Simulation summary

compound, space group, functional, effective mass of electrons [m0]
YBiO4, P2/c, r²SCAN, 0.42